DFT results

formula	space group	method	lattice constant a [Å]	length of lattice vector c [Å]	theoretical density [g/cm3]	avg. NN distance rNN [Å]	smallest first-neighbour distance of sulfur [Å]	d_max from S to its first coordination shell [Å]	experiment
VBaS3	P63/mmc, No. 194	GGA-PBEsol	6.607	5.595	4.467	2.547	2.358	2.358	a = 6.72, c = 5.61 Å (hexagonal, 298 K), density = 4.28 g/cm³ (hexagonal, X-ray diffraction)